DFT results

* Si₀.₅Ge₀.₅(100) with each Si–Ge dimer capped by OH at Si and H at Ge, alternating sides along the row, etch step (*Ge)(*GeH)(*Si)Si(OH) + HF(g) → (*Ge)(*Si)SiF(OH) + *GeH2 (HF breaking the Si-Ge dimer bond), initial coordination shell of Si: O at 1.66 Å, Si at 2.36 Å, two Ge at 2.40 and 2.46 Å, rupture of the 2.46 Å bond, supercell area 1.22 nm²: transition-state theory on r²SCAN+rVV10 (remark: this method missed its lab check on barriers; one random arrangement of the alloy) log10 of the rate of crossing the barrier in s⁻¹ (from the gas at 1 Torr, per free site, 250 °C) -6.1, log10 of the rate of crossing the barrier in s⁻¹ (from the gas at 1 Torr, per free site, 600 °C) -2.5, log10 of the rate constant of crossing the barrier in s⁻¹ (from the adsorbed state, 25 °C) -12.9, log10 of the rate constant of crossing the barrier in s⁻¹ (from the adsorbed state, 250 °C) -1.8, log10 of the rate constant of crossing the barrier in s⁻¹ (from the adsorbed state, 600 °C) 4.1
* a 6-atom Cu cluster on bare InP(110), lowest form found, unreacted with the surface: PBEsol (remark: the same calculation in r2SCAN+rVV10 missed its lab check; may include a change of the surface itself; an atom lies within the surface; rests on an intact structure that is metastable against reacting with the surface) energy per atom relative to the bulk metal 0.80 eV, binding energy per atom against free atoms (positive if bound) 3.28 eV, energy to split into adsorbed clusters of 4 and 2 atoms 0.00 eV, energy to split into adsorbed clusters of 3 and 3 atoms 0.64 eV
* CoSi2 (Fm-3m), W on Co's site: r2SCAN Bader charge of W -0.22 e, magnetic moment of W 0.0 μB, relaxation volume 10.9 Å³, shortest W-Si distance 2.38 Å
* B substituting for Si at the coincidence interface of Si-terminated CoSi2(111) with N-terminated WC-type TaN(0001), one solute atom per 0.86 nm², matched at 7:12 surface cells, rotated by 10.9°, TaN strained by -2.2% and -2.2%: PBEsol (remark: not checked against measurements; an idealized interface, with no sites tried inside the TaN; a lower structure may exist; the clean interface may be only metastable; the solute relaxes over 1 Å off that site) segregation energy from a substitutional site in bulk CoSi2 (negative if bound) (most stable site) -1.06 eV
* Hf-substituted β-Ga₂O₃ (C2/m, Hf on Ga sites, Hf/(Hf+Ga) = 4.17 at.%, 1.6×10²¹ cm⁻³), neutral dopant in a periodic supercell, site coordinated by 6 O, undoped r2SCAN lattice parameters, C_s site symmetry, without SOC: TASK on r²SCAN geometries (remark: not checked against measurements) Fermi level above the conduction band edge 1.250 eV
* orthorhombic germanium(II) selenide, hydrogen replacing selenium, using elemental reference phases for the atomic chemical potentials: r²SCAN+rVV10 with HSE06 band edges (remark: not checked against measurements) formation energy with Fermi level in mid gap 2.33 eV, most stable charge with Fermi level in mid gap 1 e
* the gas-phase dissociation HNiPr2 → NHiPr + iPr, parent molecule: diisopropylamine: PBE0-D3(BJ)//ωB97X-D3(BJ) (remark: not checked against measurements) bond dissociation energy at 0 K 3.23 eV
* cleavage of the Si-O bond in the HSQ model cluster SiH(OH)₂-OSiH₃ by aqueous F⁻, 3 additional explicit water molecules, 1 M etchant, associative mechanism: LC-ωPBE-D3(BJ)/SMD//B3LYP-D4 (remark: this method missed its lab check) Gibbs energy of the reactant complex relative to the separated reactants (25 °C) 20.7 kJ/mol, Gibbs energy of the first transition state relative to the separated reactants (Si-F forms, 25 °C) 44.0 kJ/mol, Gibbs energy of the intermediate relative to the separated reactants (adduct, 25 °C) 31.5 kJ/mol, Gibbs energy of the second transition state relative to the separated reactants (Si-O breaks, 25 °C) 62.9 kJ/mol, Gibbs energy of the product complex relative to the separated reactants (25 °C) 41.9 kJ/mol
* diamond-structure Ge (Fd-3m) in which C replaces 1.85% of the atoms (N_C = 8.1×10²⁰ cm⁻³), non-SOC calculation, ordered array of neutral impurities, host at its undoped r2SCAN lattice constants, conduction band edge defined at L: TASK on r²SCAN geometries (remark: not checked against measurements; the doped cell is a semimetal) energy of the conduction valley at Γ relative to the band edge (undoped host) -0.077 eV, energy of the conduction valley at 0.81 of the way from Γ to X relative to the band edge (undoped host) 0.439 eV, change on doping in the energy of the conduction valley at 0.81 of the way from Γ to X relative to the band edge 0.184 eV
* OH adsorbed on Sc/Si-terminated ScSi(010) (axes c < a < b): optB88-vdW//rev-vdW-DF2 (remark: the same calculation in rev-vdW-DF2 missed its lab check) formation energy (against H2O(g) and H2(g)) -1.93 eV
* first intermediate in the aqueous oxidation of the Ge-Si bond of Ge(GeH3)(SiH3)(OH)-SiH3 (a cluster model of SiGe) by peracetic acid, 3 further explicit waters, etchant at 1 mol/L, multistep oxidation; at this point: with the bond whole: ωB97M-V/SMD//B3LYP-D4 Ge-Si Wiberg bond order (bond to the leaving group) 0.91, intrinsic atomic orbital charge on the central Ge 0.29 e, intrinsic atomic orbital charge on the leaving Si 0.57 e
* gas-phase protolytic ligand exchange between MoCl₄ and CH₃CH(CH₃)OH forming Mo(CH₃CH(CH₃)O)Cl₃ and HCl: transition-state theory with Eckart tunneling on PW6B95-D3(BJ)//ωB97X-D3(BJ) (remark: the same calculation in ωB97M-V missed its lab check on rates; overstated, as the saddle lies below the reactants) log10 of the rate constant in cm³ molecule⁻¹ s⁻¹ (100 °C, high-pressure limit) -14.5, log10 of the rate constant in cm³ molecule⁻¹ s⁻¹ (200 °C, high-pressure limit) -14.5, log10 of the rate constant in cm³ molecule⁻¹ s⁻¹ (300 °C, high-pressure limit) -14.5, log10 of the rate constant in cm³ molecule⁻¹ s⁻¹ (400 °C, high-pressure limit) -14.5
* CH adsorbed on Ru(0001) precovered with 3.9 CN per nm², 1.02 nm² cell: r²SCAN+rVV10//rev-vdW-DF2 (remark: the same calculation in rev-vdW-DF2 missed its lab check on clean surfaces) formation energy (against CH4(g) and H2(g)) 0.74 eV, change in adsorption energy from the clean surface (positive if weaker) 0.30 eV
* NbSiAs (#129), r2SCAN-relaxed structure: r²SCAN with spin–orbit coupling mean Fermi velocity 4.39 ×10⁵ m/s
* BC_ad → B_ad + C_ad on iridium (211): r²SCAN+rVV10//rev-vdW-DF2 (remark: the same calculation in rev-vdW-DF2 missed its lab check) activation barrier from the adsorbed reactant 0.77 eV
* gaseous InHBr, name: bromohydridoindium: binary-encounter-Bethe (BEB) theory on Hartree-Fock orbitals with an ωB97M-V threshold (remark: not checked against measurements) electron-impact ionization rate coefficient (Maxwellian electrons, kT = 2 eV) 4.8e-16 m³/s, electron-impact ionization rate coefficient (Maxwellian electrons, kT = 3 eV) 3.2e-15 m³/s, electron-impact ionization rate coefficient (Maxwellian electrons, kT = 5 eV) 1.7e-14 m³/s, electron-impact ionization rate coefficient (Maxwellian electrons, kT = 10 eV) 7.5e-14 m³/s
* single In-for-Ta substitution 1.3 Å under the terminating Al plane of Al₃Ta(110), relaxed In position: off-site: rev-vdW-DF2 (remark: this method missed its lab check on pure metals) substitution energy (In taken from gaseous InH3 minus 3/2 H2, Ta returned to solid Ta) -0.68 eV, segregation energy (from the like site 4.0 Å deep, negative if this site is favored) -1.06 eV
* otherwise H-covered 4H-SiC(112̄0), reaction SiH3* → SiH2* + H* (decomposition of an adsorbed fragment; the group's H moves to a surface C atom that is bonded to its site) at two bonded surface atoms (Si-SiH3 and bare C), surface cell area 1.07 nm²: ωB97M-V//r²SCAN+rVV10 (remark: not checked against measurements) reaction energy -0.63 eV
* atomic Cl adsorbed on hydroxylated α-Al2O3(0001), with 5.1 terminal OH and 5.1 bridging OH per nm², at an adsorbate coverage of 0.73 per square nanometre: r²SCAN+rVV10 deformation energy of the surface 0.17 eV, interaction energy of the deformed adsorbate and surface -1.19 eV, nonlocal dispersion term of the adsorption energy -0.15 eV, zero-point energy change on adsorption 0.02 eV, highest harmonic wavenumber of the adsorbate 156 cm-1
* an isolated pair of neutral He and Ta atoms, lowest electronic state found, spin-unrestricted: scalar-relativistic r²SCAN expectation value of S² (1.4 Å apart) 3.77, expectation value of S² (1.5 Å apart) 3.77, expectation value of S² (1.6 Å apart) 8.75, expectation value of S² (1.8 Å apart) 8.75, expectation value of S² (2 Å apart) 3.79, expectation value of S² (2.2 Å apart) 3.80
* anatase polymorph of TiO₂ with 1 Ga and 1 Ta incorporated substitutionally at Ti sites for every 8 formula units, lowest-energy arrangement identified, zero stress, space group P4̄2m: r²SCAN+rVV10 (remark: not checked against measurements) share of O in the valence band edge 0.97, share of Ti in the conduction band edge 0.98
* amorphous HfO2 with 6.7 OH per nm², reaction Hf(NMe2)4 → HfC8H24N4(H)* (in which the surface's O-H bond parts, with what it took from the surface in brackets; Hf(NMe2)4 = tetrakis(dimethylamido)hafnium) at a full inhibitor layer of pyrrole (bound by pyrrole + OH* → C4H4N* + H2O; 3.3 per nm²), 1.19 nm² cell: HSE06-D3(BJ)//r²SCAN+rVV10 (remark: not checked against measurements; from a constrained structure, not a true saddle; one patch of a glass that a learned potential made; the top may be a constrained point on the way into the layer) transition-state energy (relative to the separated reactants) -0.74 eV, shift of the transition-state energy by the inhibitor (inhibited less uninhibited surface, each at its best site) 1.73 eV
* amorphous In-Ga-Zn oxide (In:Ga:Zn = 5:1:6), Zn atom (neighbours O at 1.92, 1.98 and 1.99 Å; H at 1.71 Å; nearest metal Zn at 3.01 Å; 1.71 Å from the defect) at an O vacancy holding two H (charge +1; as two H on metals; the missing O was bonded to 4 Zn; nearest metals Zn at 1.8 Å, Zn at 1.9 Å, Zn at 1.9 Å, Zn at 2.1 Å and Ga at 3.5 Å): r2SCAN (remark: a learned potential made the glass; the structure isn't a minimum in HSE06; the isotropic part lacks core polarization; this form is never the stable one in HSE06) isotropic ⁶⁷Zn hyperfine coupling 17.2 MHz, principal ⁶⁷Zn hyperfine value (smallest in size) 11.9 MHz, principal ⁶⁷Zn hyperfine value (middle in size) 12.9 MHz, principal ⁶⁷Zn hyperfine value (largest in size) 26.7 MHz
* AlSb (aluminium antimonide) (#216), Zr substituting for Al at an intrinsic stacking fault (ISF) on (111), net charge +1, measured from its energy in the bulk on whichever side of the polar fault is lower in energy: r²SCAN (VASP) (remark: not checked against measurements; uncertain by about 0.005 eV from the potential step across the fault) site energy (0.5 Å from the fault's middle towards the cation face, in hexagonal stacking) -0.100 eV, site energy (3.1 Å from the fault's middle towards the anion face, in hexagonal stacking) -0.058 eV, site energy (4.0 Å from the fault's middle towards the cation face, in cubic stacking) -0.054 eV, site energy (11.2 Å from the fault's middle towards the cation face, in cubic stacking) 0.000 eV
* interstitial H in amorphous In-Ga-Zn oxide (In:Ga:Zn = 10:1:1), mean over sites: HSE06 + transition-state theory with r²SCAN prefactors (remark: a learned potential made the glass; not checked against measurements) log10 of the lowest-barrier hop's rate per second (charge +1, the proton moves to another O, at 100 °C) 4.8, log10 of the lowest-barrier hop's rate per second (charge +1, the proton moves to another O, at 250 °C) 7.2, log10 of the lowest-barrier hop's rate per second (charge +1, the proton moves to another O, at 400 °C) 8.5
* Ca-Ge co-doped wurtzite AlN with 25% Ca and 25% Ge on the cation sites, stress-free, Al₂₄Ca₁₂Ge₁₂N₄₈ SQS supercell, one configuration: PBEsol (remark: the same calculation in r2SCAN+rVV10 missed its lab check) electromechanical coupling kt² 7.4 %
* H-passivated Ge(100)-2×1 surface with H–Ge–Ge–H dimers, ordered monolayer of the alkyne C20H38 (Ge-H* + R-C≡CH → Ge-CH=CHR*, R = octadecyl), packing density 3.13 molecules/nm², 1 per supercell: rev-vdW-DF2 (remark: this kind of calculation missed its lab check; such tilts were far too large) tilt of the tails from the surface normal 58 degrees
* ScRhGe (#62), crystal structure from r2SCAN, cell edges b, a, c in order of increasing length: HSE06 product ρλ of resistivity and mean free path (constant mean free path, along a) 45.9 ×10⁻¹⁶ Ω m², product ρλ of resistivity and mean free path (constant mean free path, along b) 27.5 ×10⁻¹⁶ Ω m², product ρλ of resistivity and mean free path (constant mean free path, along c) 34.5 ×10⁻¹⁶ Ω m², product ρλ of resistivity and mean free path (constant mean free path, from the conductivity's mean over directions) 34.4 ×10⁻¹⁶ Ω m²
* amorphous-phase InGaZnO₄, H atom (neighbours Zn at 1.59 Å (which has 3 O), Zn at 1.74 Å (4 O); nearest O at 2.42 and 2.57 Å) at interstitial H (charge -1; as H on metal; nearest metals Zn at 1.6 Å, Zn at 1.7 Å, Ga at 2.5 Å, Ga at 2.8 Å and In at 3.5 Å): HSE06 on r²SCAN geometries (remark: such values missed their lab check, which had only other elements; a learned potential made the glass; usually not the lowest form at this charge; includes a lasting rearrangement of the glass) quadrupole coupling C_Q of ²H 0.072 MHz, field-gradient asymmetry η 0.34
* otherwise uncovered silicon (001) surface with 2×1 periodicity, reaction Si2H5* → SiH(SiH3)* + H* (decomposition of an adsorbed fragment; the group's H moves to a surface Si atom that is two bonds from its site, and its Si atom bonds to a surface Si atom that is two bonds from its site) at the two atoms of one dimer (Si-Si2H5 and Si-H), surface cell area 2.36 nm²: RPBE//r²SCAN+rVV10 (remark: r2SCAN+rVV10 missed its lab check on barriers; a bare dimer is flat rather than buckled in some state; a lower path may exist; other bonds change too) activation barrier 1.14 eV, reverse barrier 1.62 eV
* vitreous Hf₂Si₂O₅N₂, reaction Hf-N + NH3 → Hf-NH2 + H-N of one molecule with one Hf-N bond, for one representative 2.38 Å Hf–N bond, attacked Hf coordinated by 4 O and 2 N, leaving N by 2 Si and 2 Hf, at 94°, 96° and 141° to the breaking bond: r²SCAN+rVV10 (remark: a learned potential made the glass; other bonds change too) zero-point correction to the reaction energy (from the free gas and the empty glass) 0.06 eV
* hydroxylated (1̄11) surface of monoclinic ZrO₂, with 4.5 bridging OH groups per nm², reaction O-H* + MoCl5 → O-MoCl4* + HCl at a full inhibitor layer of butylphosphonic acid (bound by BuPO3H2 + OH* → PC4H10O3* + H2O; 4.5 per nm²), less one molecule per cell,, lateral cell area 1.33 nm², under 10 Pa of gas: transition-state theory on r²SCAN+rVV10 (remark: not checked against measurements; a surface atom is drawn up, over an unknown barrier; an unconfirmed saddle; other bonds change too; the reference layer relaxed to a lower form; the separated products may be too high; with estimated vibrations) log10 of the net rate per site in s⁻¹, ignoring competing reactions (250 °C) -8.3, log10 of the net rate per site in s⁻¹, ignoring competing reactions (400 °C) -6.6, log10 of the net rate per site in s⁻¹, ignoring competing reactions (550 °C) -5.4